Calculations on H2O adsorbed on Mo(110) precovered with 2.3 acac per nm² (1.75 nm² cell, acac: acetylacetonate) with optB88-vdW//rev-vdW-DF2 (remark: the same calculation in rev-vdW-DF2 missed its lab check on clean surfaces; the layer has a lower arrangement that the search missed; the clean surface's cell may differ in width) yield a weakening of adsorption relative to the clean surface (positive if weaker) of -0.15 eV.

With r2SCAN+rVV10//rev-vdW-DF2, we obtain for CH2 on Me-amd-precovered Ru(0001) (3.1 Me-amd/nm²) (1.59 nm² cell, Me-amd: N,N'-dimethylacetamidinate) (remark: the same calculation in rev-vdW-DF2 missed its lab check on clean surfaces; the clean surface's cell may differ in width) a weakening of adsorption relative to the clean surface (positive if weaker) of 0.28 eV.